{"formula": "P42/nmc-phase HfO2 whose cation sites are 6.25% Ba and whose O sites are 3.12% vacant, the vacancies compensating the dopant", "case": "coherent with the (111) plane of the polar phase at 0% biaxial strain, in its own most stable orientation, one SQS supercell (Hf30Ba2O62)", "xc": "r2SCAN+rVV10", "remark": "the tetragonal cell is distorted, and is tetragonal only on average", "mean Born effective charge of Ba [e]": 2.84, "mean Born effective charge of Hf [e]": 5.19, "mean Born effective charge of O [e]": -2.60}